Simulation summary

HISS predicts that the (11-20) surface of Au2InSn (R3m) (7.9 Å film) (remark: doubtful: it includes the strain energy of another functional's geometry) has a surface formation energy of 0.46 J/m^2.

MS-B86bl gives the (11-20) surface of Sr2CuSi (R3m) (4.2 Å film) (remark: doubtful: it includes the strain energy of another functional's geometry) a surface formation energy of 0.62 J/m^2.

r2SCAN+rVV10 gives the SnCu₂MgSe₄(0 1 0) surface (No. 31) (t_film = 14.0 Å) a surface formation energy of 0.71 J/m^2.

DFT-HSE06 predicts that the Cr₃V(0 0 1) surface (No. 63) (t_film = 8.1 Å) (remark: doubtful: it includes the strain energy of another functional's geometry) has a surface formation energy of 3.62 J/m^2.

DFT-HSE06 predicts that the CdPb₃S₄(1 0 0) surface (No. 44) (t_film = 4.1 Å) has a surface formation energy of 0.13 J/m^2.

mBEEF predicts that the (11-20) surface of BaInGe (P3m1) (6.8 Å film) (remark: doubtful: it includes the strain energy of another functional's geometry) has a surface formation energy of 0.57 J/m^2.

DFT-PBEsol gives the PtVHf₂(1 1 0) surface (No. 123) (t_film = 6.9 Å) (remark: doubtful) a surface formation energy of 2.10 J/m^2.

DFT-HSE06 predicts that the (010) surface of GaAlPSb (Cm) (4.1 Å film) has a surface formation energy of 0.47 J/m^2.

DFT-HSE06 predicts that the AgPd₂W(1 1 0) surface (No. 123) (t_film = 3.9 Å) (remark: doubtful: it includes the strain energy of another functional's geometry) has a surface formation energy of 1.79 J/m^2.

WC gives the L10 NiCo(1 1 0) surface (t_film = 8.6 Å) (remark: doubtful: it includes the strain energy of another functional's geometry) a surface formation energy of 3.03 J/m^2.

rev-vdW-DF2 gives the Ir₅MoTi₄(1 1 0) surface (No. 123) (t_film = 8.1 Å) (remark: doubtful: it includes the strain energy of another functional's geometry) a surface formation energy of 2.75 J/m^2.

DFT-HSE06 predicts that the CuNiYLa(1 1 0) surface (No. 216) (t_film = 7.3 Å) (remark: doubtful: it includes the strain energy of another functional's geometry) has a surface formation energy of 0.92 J/m^2.

sX-LDA gives the Al₂InP₂Sb(1 0 0) surface (No. 119) (t_film = 6.2 Å) (remark: doubtful: it includes the strain energy of another functional's geometry) a surface formation energy of 0.88 J/m^2.

HISS predicts that the Fe₃Si₄(0 1 0) surface (No. 12) (t_film = 7.2 Å) (remark: doubtful: it includes the strain energy of another functional's geometry) has a surface formation energy of 1.50 J/m^2.

r2SCAN+rVV10 predicts that the (100) surface of CdHg2S3 (Imm2) (12.4 Å film) has a surface formation energy of 0.43 J/m^2.

r2SCAN+SOC gives the (100) surface of ZrTa2N (P4/nmm) (9.9 Å film) a surface formation energy of 2.65 J/m^2.